Calculated properties

TiMnSb [P63/mmc], (11-20) slab, 4.5 Å thick by GGA-PBEsol (remark: doubtful) => mean distance to the nearest neighbour 2.654 Å, distance between the film's outermost nuclei 2.964 Å, shortest distance between two atoms 2.593 Å
Ca2HfO4 [Pbam], (100) slab, 5.7 Å thick by GGA-PBEsol => surface energy 1.50 J/m2
Bi2Si3O9 [P63/m] by DSH => calculated widest gap near the Fermi level 6.621 eV, calculated gap between filled and empty levels 6.621 eV
Zr2RuPd [P4/mmm] by v2-sregTM => density of states within about 0.2 eV of the Fermi level 0.831 states/eV per atom, mean Fermi velocity 4.221 10⁵ m/s
Mg2SeTe [R3m], (11-20) surface, 19.7 Å film by GGA-PBEsol => calculated smallest direct gap 2.027 eV
InAl5Sb6 [Pm], Ti_Al center (site 3 of 5), sublattice concentration 1/10 by r²SCAN => net spin moment of the cell 1 μB, largest spin moment on one atom 0.963 μB
Al2Se5 [C2/m], sheet, 2 layers by rVV10 => hole mass (harmonic mean over directions) 0.696 m_e
RuO2 [P42/mnm] by rev-vdW-DF2 => density of states within about 0.4 eV of the Fermi level 0.681 states/eV per atom
Ag8In [I4/mmm], (001) slab, 6.2 Å thick by HSE (remark: doubtful) => density of states within about 0.2 eV of the Fermi level 0.248 states/eV per atom
RaCd2As2 [P-3m1], (11-20) slab, 9.1 Å thick by TM => calculated smallest direct gap 0.463 eV
In7P2Sb5 [P1], Vac_Sb (q = 0) center (site 4 of 5), supercell size: 28 atoms, reference: pure elements by DFT-LDA (remark: doubtful: it includes the strain energy of another functional's geometry) => formation energy 2.48 eV
zinc-blende MgSe [F-43m], Mn substituting for Mg, 1 in 27 by PBEsol+SOC => net spin moment of the cell 5.001 μB, largest spin moment on one atom 4.278 μB, largest orbital moment on one atom, in size 0.012 μB
MgLa3Al2 [P-3m1], Vac_La (q = 0) center (next to 4 Al and 4 Mg), 48-atom host supercell by MGGAC => density of states within about 0.4 eV of the Fermi level 0.625 states/eV per atom
Ti3WRu2, thin (110)-oriented layer, ~9 Å thick, outermost Ru replaced by Co by GGA-PBEsol => mean distance to the nearest neighbour 2.512 Å, height between the outermost atoms 6.410 Å, distance from a replaced site to the nearest atom of the rest of the film 2.395 Å
Rb4KH5 [R-3m], neutral Rb vacancy (site 2 of 2), 40-atom cell by HSE => calculated widest gap near the Fermi level 3.832 eV, calculated gap between filled and empty levels 0.000 eV, net spin moment of the cell 1 μB, largest spin moment on one atom 0.138 μB
MgHf2S4 [C2/m], (001) slab, 16.4 Å thick by r²SCAN => density of states within about 0.2 eV of the Fermi level 0.263 states/eV per atom
Hf4CuZn [P4/mmm] by GGA-PBEsol => density of states within about 0.2 eV of the Fermi level 0.735 states/eV per atom, shear modulus (Hill average) 54.21 GPa, Young's modulus (Hill average) 142.0 GPa, elastic constant C11 193.9 GPa, elastic constant C12 81.98 GPa, elastic constant C13 103.7 GPa
Na3InP2O8 [C2/m], Sn_P center, sublattice concentration 1/8 by r2SCAN0 => calculated gap between filled and empty levels 3.869 eV, net spin moment of the cell 1 μB, largest spin moment on one atom 0.836 μB
Cd2HgSSe2 [I-4m2], (100) slab, 4.3 Å thick by HSE => surface energy 0.21 J/m2
Hf3Te2 [I4/mmm], Ta_Hf center (13-fold site), sublattice concentration 1/15 by optB88-vdW => density of states within about 0.4 eV of the Fermi level 0.583 states/eV per atom
Y2ZrIr3 [P63/mmc] by r2SCAN+SOC => density of states within about 0.4 eV of the Fermi level 0.583 states/eV per atom
Mg2Fe3P [R-3m] by GGA-PBEsol (remark: not the ground state) => density of states within about 0.4 eV of the Fermi level 0.775 states/eV per atom, spin polarisation near the Fermi level -34.58 %, largest spin moment on one atom 1.634 μB
LaAgMo2O8 [I-4] by r2SCAN+rVV10 (remark: doubtful: it includes the strain energy of another functional's geometry) => formation energy -2.43 eV/atom
Al2GeTe [I-42d], (110) slab, 6.3 Å thick by HSE => calculated smallest direct gap 0.453 eV
Ag9Al2Sn [P4/mmm] by WC => density of states within about 0.4 eV of the Fermi level 0.295 states/eV per atom
CaIn2Bi [P4/mmm], Vac_In (q = 0) center, 32-atom host supercell by HSE12 => density of states within about 0.4 eV of the Fermi level 0.364 states/eV per atom
Pd6BBi2 [Fm-3m], Ge_Bi center, sublattice concentration 1/8 by GGA-PBEsol (remark: doubtful) => substitution energy 0.05 eV
Mn12SiGe3 [Pm-3m] by MACE-MPA-0 (machine-learned potential) => transverse speed of sound in a polycrystal 2.869 km/s, elastic Debye temperature 419.2 K
Sc3Ta2NbC6, thin (010)-oriented layer, approximately 14 Å in thickness, {11-20}-oriented with respect to the parent hexagonal axes by DFT-LDA => density of states within about 0.2 eV of the Fermi level 0.252 states/eV per atom
Hf6Zn4InPb [I4/mmm] by optB88-vdW (remark: doubtful: it includes the strain energy of another functional's geometry) => formation energy -0.11 eV/atom
Ti2TaNbCo12 [P4/mmm], Mo substituting for Ti, 1 in 4 by PET-OMat-S (machine-learned potential) => substitution energy 0.90 eV
Ca2AgIn, thin (100)-oriented layer, around 10 Å thick, {110} surface in the parent cubic setting, substitutional Sr on the outermost Ca sites by GGA-PBEsol => work function 2.90 eV